Within GGA-PBEsol, orthorhombic In2Au6SnSb (indium gold tin antimonide) [#25] (remark: doubtful) is found to have an energy of mixing from InAu3Sn and InAu3Sb in the Pmmn structure of -0.788 meV/atom.